compound	case	functional	remark	result
hydroxylated (010) face of beta-Ga2O3 bearing 5.8 terminal and 5.8 bridging OH groups per square nanometer	Ga atom (in C2H6GaO; bonded to O and C, and to 2 O of the surface) of the adsorbed product of the step O-GaMe2* + N2O → O-GaMe(OMe)* + N2 (earlier: GaMe3 binds at O-H and loses Me as CH4), coverage 0.73 per nm²	r²SCAN on r²SCAN+rVV10 geometries	the product may have lower forms	initial-state Bader charge of Ga (no core hole) 1.68 e; net Bader charge of the core-ionized gallium atom, core-hole charge included 2.04 e; increase in the adsorbate's Bader electron population with the core hole (an overestimate of the charge transfer) 0.32
amorphous oxide with a metal composition of In:Ga:Zn = 3:2:1	O atom (neighbours In at 2.18 Å (which has 5 O), In at 2.26 Å (6 O), In at 2.28 Å (6 O), In at 2.32 Å (5 O); 2.53 Å from the defect) at an O vacancy (charge +2; the missing O was bonded to 4 In; nearest metals In at 2.3 Å, In at 2.4 Å, In at 2.6 Å, In at 2.7 Å and Ga at 3.3 Å)	LAK with a full core hole on r²SCAN geometries	such values missed their lab check; a learned potential made the glass; the structure isn't a minimum in HSE06	O K-edge XANES onset shift (same atom, with defect minus without) -0.21 eV; defect-induced shift of the same atom's O K-edge absorption centroid 0.03 eV
initially bare Al(110), then modified (added Cl: 13.3 per nm²)	recoil ejection of AlCl from the surface, kick along the outward normal to the group fragment of 1 Al and 1 Cl as a whole with ligands that it shared with its neighbours, which has 6 Al-Al and 1 Cl-Al bonds to the surface and whose Al lies 5.69 Å below the highest atom, 0.90 nm² cell at 0 K	r²SCAN molecular dynamics	this method missed its lab check on differences between elements' cohesive energies; may be off, as the trajectory didn't conserve energy well; it passes close to another atom; the threshold for a recoil of one of its atoms alone could be quite different	threshold recoil energy for ejection of Al as Al4Cl10 5.88 eV
GaN	S–B defect pair (SN–BGa), in its lowest form at each charge	r2SCAN meta-GGA	not checked against measurements	relaxation volume of the defect with charge +1, electron chemical potential at the VBM 0.3 Å³; relaxation volume at charge +1, Fermi level at the bottom of the conduction band 6.0 Å³; biaxial strain coefficient of the formation energy ((001) plane, tensile strain positive) in charge state +1, Fermi energy at the valence-band maximum -52 meV/%; lowest slope of formation energy vs. tensile strain among defect orientations, uniaxial stress along [100], charge +1, Fermi level at the valence band maximum -39 meV/%; formation energy change per unit tensile strain under [100] uniaxial stress, highest value over orientations, q = +1, EF at the valence band maximum 25 meV/%
clean C54-TiSi2(001)	surface Si atom (bonded to 2 Si and 4 Ti, and to Ti of the adsorbate; 0.1 Å below the adsorbate-free surface's top heavy atom) beside reacted TiCp(NMe2)3 (split into C6H18N3Ti (on Si and Ti) and C5H5 (on Ti)), coverage 0.64 per nm²	PBEsol ΔSCF on r²SCAN+rVV10 geometries	its lab check passed, but had no case like this; the thin slab distorts; the surface is metastable, as it has a lower form; other products may be lower	EB(Si 2p3/2) (EF = 0, calibrated to one experimental line) 99.05 eV; Si 2p3/2 chemical shift referenced to the substrate's own Si 2p3/2 line -0.10 eV
hydroxylated wurtzite-phase ZnO(0001) surface, with 5.6 bridging OH per nm²	reaction O-H* + SnCl4 → O-SnCl3* + HCl (first ligand exchange), 1.08 nm² cell	r²SCAN+rVV10	other bonds change too; the polar slab has an unscreened field	E_HOMO (slab, vs. vacuum, after reaction, any gas product removed) -6.17 eV; position of the reacted slab's lowest empty electronic state relative to E_vac after release of any product gas -4.57 eV; difference in surface-normal dipole per cell, reacted surface without any gaseous product minus the step's starting surface (positive towards the vacuum) -1.16 e Å
amorphous oxide with a metal composition of In:Ga:Zn = 1:2:1	O atom (bonded to 2 Ga and 1 Zn; 3.82 Å from the defect) at an O vacancy with two H 2.2 and 4.7 Å away (charge +2; as one H on metal and a hydroxyl; the missing O was bonded to 2 In, 1 Ga and 1 Zn; the metals nearest to the vacant site are Zn at 2.0 Å, Ga at 2.1 Å, In at 2.5 Å, In at 2.9 Å and Ga at 3.2 Å)	r2SCAN meta-GGA	such values missed their lab check; a learned potential made the glass	¹⁷O quadrupole coupling constant (C_Q) 5.06 MHz; η (EFG) 0.53
monoclinic (P21/c) HfO2 where Y occupies 6.25% of the cation sites and H occupies 3.12% of the anion sites	stress-free, one quasi-random Hf30Y2O62H2 cell	r²SCAN+rVV10	-	density (ρ) 9.792 g/cm³; effective infrared-active mode frequency 353 cm⁻¹
O vacancy near the interface between amorphous SiO2 and monolayer MoS2, SiO2 on top	7.3 Å into the amorphous SiO2 from interface 2, at a site bonded to 2 Si, Fermi level at the VBM of monolayer MoS2, against O2 molecules	r²SCAN+rVV10	one site in one model; not converged with the cell's size; not checked against measurements	E_form(q = +2) 6.15 eV
gaseous Ga(C8H11N2)2(Me) (C8H11N2 has SMILES CC(C)N=Cc1ccc[n-]1)	from the crystal with space group P21/c, 8 formula units per primitive cell, hypothetical packing copied from the Al analogue	rev-vdW-DF2	-	molecular dipole moment 1.06 D; mean distance between bonded gallium and nitrogen atoms 2.095 angstrom; mean distance between bonded gallium and carbon atoms 1.972 angstrom
reaction Ti(CH3)2Cp2* → Ti(CH3)2(Cp)* + (Cp)* on Si/Ti-terminated Ti5Si3(0001)	-	rev-vdW-DF2	this method puts whole depositions too far uphill; the program warned about an electronic state	reaction energy E_rxn, non-interacting separate adsorbates -2.51 eV
cubic diamond (C)	substitutional Ga atom (GaC), charge +1, spin 1, about C3v symmetry, nucleus: C with 4 C at 1.49 to 1.56 Å, 1.49 Å from the atom with the most spin, mean of 3 alike	DD-PBE0 on HSE06 geometries	probably depends on the cell's size	isotropic ¹³C hyperfine coupling constant -4.49 MHz; dipolar part of the ¹³C hyperfine interaction, (A∥ − A_iso)/2 1.15 MHz; ∫(ρ↑ − ρ↓) dV over the atom's Voronoi cell 0.010 electrons
H-saturated Si(100)-2×1 (two H per dimer, one on each Si)	reaction Si-H* + Al(iBu)3 → Si-Al(iBu)2* + isobutane (ligand exchange on a hydrogen-ended surface), 1.18 nm² cell	r²SCAN+rVV10	crowded by its periodic images	TS bond length of the new H-C bond 1.61 angstrom; TS bond length of the new Al-Si bond 2.69 angstrom; TS bond length of the scissile Si-H bond 1.84 angstrom; TS bond length of the scissile Al-C bond 2.14 angstrom; imaginary wavenumber of the transition state (lower limit) 1065 cm⁻¹
isolated Ir adatom at the A-type step (square microfacet) of Hf(0001)	-	DFT (PBEsol)	the same calculation in r2SCAN+rVV10 missed its lab check on metal adatoms	adsorption energy at the step foot, relative to the free atom (negative = bound) -10.009 eV
aqueous reaction Si(OH)3(OC(O)(CH3)) + H3PO4 → CH3COOH + Si(OH)3(OP(O)(OH)2)	undissociated molecules at 1 mol/L in pure water, no explicit solvent	DLPNO-CCSD(T)/CBS//B3LYP-D4 plus ωB97M-V/SMD solvation	checked against only a few measurements	ΔG of reaction (25 °C) -16.8 kJ mol⁻¹
pristine α-Al2O3(0001)	band of the Hf-Cl stretch of Cl bonded to Hf (mixed with the motion of the slab's own bonds; 2 modes per cell) at the reacting site after the step HfCl4 → HfCl3* + Cl*, 1.4 nm² cell	DFT (PBEsol)	not checked against measurements; other bonds also changed, which the equation doesn't show; the product may have lower forms; less sure, as it couples to atoms that were held; rough, from few k-points	IR intensity per cell summed over both in-plane directions 130 km/mol